First-principles data

- MgV2O2(PO4)2 (P1): r2SCAN+U shifted to the HSE06 gap refractive index at 589 nm (at 25° from b) 1.85, refractive index at 589 nm (at 31° from a) 1.91, refractive index at 589 nm (at 4° from c) 2.20
- CsSmMnSe3 (cesium samarium manganese selenide) (Cmcm, #63): r2SCAN+rVV10 shifted to the HSE06 gap refractive index at 589 nm (along a) 2.47, refractive index at 589 nm (along b) 2.26, refractive index at 589 nm (along c) 2.52
- TlBiVI6 (P312): r2SCAN+U+rVV10 shifted to the HSE06 gap refractive index at 589 nm (across c) 2.57, refractive index at 589 nm (along c) 2.50
- CeInGa2I6 (R3): r2SCAN+U shifted to the HSE06 gap refractive index at 589 nm (across c) 2.24, refractive index at 589 nm (along c) 2.23
- KH2PO4 (P2_1/c, #14): r2SCAN shifted to the HSE06 gap refractive index at 589 nm (at 7° from a) 1.51, refractive index at 589 nm (nearly perpendicular to the ab plane) 1.53, refractive index at 589 nm (along b) 1.54 [measured: KH2PO4 (tetragonal, I-42d): refractive index = 1.5234 (single crystal, at 404.7 nm, in the basal plane)]
- Mn2GeS4 (Pnma, #62): r2SCAN shifted to the HSE06 gap refractive index at 589 nm (along a) 2.61, refractive index at 589 nm (along b) 2.59, refractive index at 589 nm (along c) 2.77
- TlGaO2 (Ima2): r2SCAN shifted to the HSE06 gap refractive index at 589 nm (along a) 2.26, refractive index at 589 nm (along b) 2.36, refractive index at 589 nm (along c) 2.46
- Ca4SiI4 (C2/m, #12): r2SCAN+rVV10 shifted to the HSE06 gap refractive index at 589 nm (along b) 2.87, refractive index at 589 nm (at 18° from c) 2.85, refractive index at 589 nm (at 48° from a) 3.00
- ZnMnO2 (zinc manganese oxide) (I-42d, #122): r2SCAN+U shifted to the HSE06 gap refractive index at 589 nm (across c) 2.18, refractive index at 589 nm (along c) 2.15
- RaMg2OsH8 (radium magnesium osmium hydride) (P4_2/mmc, #131): r2SCAN shifted to the HSE06 gap refractive index at 589 nm (across c) 2.07, refractive index at 589 nm (along c) 2.12
- Bi4HgS7 (bismuth mercury sulfide) (Cm, #8): r2SCAN+rVV10 shifted to the HSE06 gap refractive index at 589 nm (perpendicular to the ab plane) 3.85, refractive index at 589 nm (along a) 4.24, refractive index at 589 nm (along b) 4.47
- WNa3O3F3 (R3, #146): r2SCAN shifted to the HSE06 gap refractive index at 589 nm (across c) 1.71, refractive index at 589 nm (along c) 1.56